Computed values

Formula; System; Functional; Remark; Result
ZnO (P63mc) with In on 1.39% of the Zn sites (5.9×10²⁰ cm⁻³); periodic array of neutral dopants, at the undoped r2SCAN lattice, no spin-orbit coupling; LAK on r2SCAN geometries; the same calculation in HSE06 missed its lab check; "conductivity effective mass along c (pristine host, rigid-band model, same electron density) 0.389 m_0; optical effective mass perpendicular to the c axis (undoped host, rigid bands, same electron concentration) 0.403 m_0"
ZnO (P63mc) at a doping level of 1.2×10²¹ cm⁻³ (2.78% substitution of Zn by Sc); periodically doped with neutral impurities, r2SCAN cell parameters from before doping, excluding SOC; HSE06 on r2SCAN geometries; this method missed its lab check; "conductivity effective mass along c (pristine host, rigid-band model, same electron density) 0.435 m_0; optical effective mass perpendicular to the c axis (undoped host, rigid bands, same electron concentration) 0.453 m_0"
Se-site-doped 2H-MoSe₂ (P63/mmc) with an atomic ratio Br/(Se + Br) of 1.56% (5.0×10²⁰ cm⁻³); layered crystal in bulk form, neutral dopant superlattice, r2SCAN+rVV10 cell parameters of the undoped host, SOC excluded; LAK on r2SCAN+rVV10 geometries; the same calculation in HSE06 missed its lab check; "conductivity effective mass along c (pristine host, rigid-band model, same electron density) 0.600 m_0; optical effective mass perpendicular to the c axis (undoped host, rigid bands, same electron concentration) 0.708 m_0"
Si3Ge (P-4m2) with Ga on 4.17% of the Si sites (1.5×10²¹ cm⁻³); ordered alloy, periodic array of neutral dopants, site beside 2 Si and 2 Ge, at the undoped r2SCAN lattice, site symmetry mm2, no spin-orbit coupling; r2SCAN meta-GGA; "the same calculation in HSE06 missed its lab check; another form is close in energy, and other methods may prefer it"; "optical mass for E ∥ c in the rigid-band model of the undoped crystal at matched hole density 0.374 m_0; optical mass m*_opt normal to c (undoped host, rigid bands, same hole concentration) 0.373 m_0"